First-principles data

Task: estimate the PET-OMAD-S (machine-learned potential) result for PtCu4Al2 in R3m (+0.8% uniaxial strain along [0001]).
Answer: strain energy 0.464 meV per atom and axial stress under uniaxial loading (tensile positive) 1.401 GPa

Task: estimate the MACE-MPA-0+D3(BJ) (machine-learned potential) result for alpha-BeI2 (-0.8% strain applied along the [001] axis).
Answer: strain energy 0.171 meV per atom and axial stress under uniaxial loading (tensile positive) -0.231 GPa

Task: estimate the PET-OMAD-S (machine-learned potential) result for AlGaO3 in Cm, No. 8 (biaxially strained by -1.5% in the (001) plane).
Answer: strain energy 4.711 meV per atom and average in-plane stress (tensile positive) -4.997 GPa

Q: What does PBEsol give for ordered AlAs0.25P0.75 in P-43m, No. 215 (biaxially strained by +0.75% in the (111) plane)?
A: The strain energy is 1.271 meV per atom and the average in-plane stress (tensile positive) is 1.312 GPa.

Task: estimate the PET-OMat-S (machine-learned potential) result for CuNiRh in I4mm, No. 107 (biaxially strained by -1% in the (001) plane).
Answer: strain energy 1.414 meV per atom and average in-plane stress (tensile positive) -1.834 GPa

Task: estimate the PBEsol result for ordered PbSn2Se1.5Te1.5 in P2/m, No. 10 (biaxially strained by -1.2% in the (001) plane).
Answer: strain energy 1.833 meV per atom and average in-plane stress (tensile positive) -0.838 GPa

Task: estimate the PET-OMat-S (machine-learned potential) result for ErS in F-43m, No. 216 (biaxially strained by -2.25% in the (001) plane).
Answer: strain energy 6.131 meV per atom and average in-plane stress (tensile positive) -1.482 GPa

Task: estimate the SevenNet-0 (machine-learned potential) result for an isolated sheet of ordered ZrS1.25Se0.75 (+0.8% in-plane biaxial strain).
Answer: strain energy 1.144 meV per atom and mean in-plane 2D stress (positive = tensile) 0.559 N/m

Q: What does SevenNet-l3i5 (machine-learned potential) give for ScAlN2 in P4/mmm (+2.4% biaxial strain in the (100) plane, other dimensions held)?
A: The strain energy is 18.58 meV per atom and the average in-plane stress (tensile positive) is 11.53 GPa.

Q: What does GFN1-xTB (tight binding) give for S2W in P6_3/mmc, No. 194 (+4.5% strain applied along the [1-100] axis)?
A: The strain energy is 18.82 meV per atom and the axial stress under uniaxial loading (tensile positive) is 7.530 GPa.

Q: What does PET-OMat-S (machine-learned potential) give for ordered Si0.5Ge0.25Sn0.25 in Cm, No. 8 (shear strain of +5.4% between the [010] and [100] directions)?
A: The strain energy is 7.441 meV per atom and the shear stress component is 1.784 GPa.

Task: estimate the MACE-MPA-0 (machine-learned potential) result for HfO8Si2Sn in I-4m2, No. 119 (-3.6% biaxial strain in (001), no Poisson relaxation).
Answer: strain energy 44.56 meV per atom and average in-plane stress (tensile positive) -20.24 GPa